crystal  system  method  remark  total energy difference with respect to the Pca2_1 ferroelectric film [meV per formula unit]
antipolar orthorhombic (Pbca) HfO2  clamped to the polar phase's (001) plane at -2% biaxial strain, in its own lowest orientation  HSE06 on r2SCAN+rVV10 geometries  not checked against measurements  -55.6
Ce-alloyed polar Pca2₁ HfO<sub>2</sub> with Ce on 6.25% of cation sites  on a (111) polar-phase template at +1% epitaxial strain, in its own energetically favored orientation, one Hf<sub>30</sub>Ce<sub>2</sub>O<sub>64</sub> quasirandom configuration  r2SCAN  not checked against measurements  0.0
t-phase ZrO<sub>2</sub> (space group P42/nmc) with 6.25 cation% Ti  on a (111) polar-phase template at -3% epitaxial strain, in its own energetically favored orientation, one Zr<sub>30</sub>Ti<sub>2</sub>O<sub>64</sub> quasirandom configuration  PBEsol  the same calculation in r2SCAN+rVV10 missed its lab check; the tetragonal cell is distorted, and is tetragonal only on average  -43.7
non-polar orthorhombic HfO<sub>2</sub> (space group Pbcn) doped with 3.12 cat.% Ca and charge-balanced by oxygen vacancies on 1.56% of oxygen sites  on a (001) polar-phase template at -2% epitaxial strain, in its own energetically favored orientation, one Hf<sub>31</sub>CaO<sub>63</sub> quasirandom configuration  HSE06 on r2SCAN+rVV10 geometries  not checked against measurements  -16.7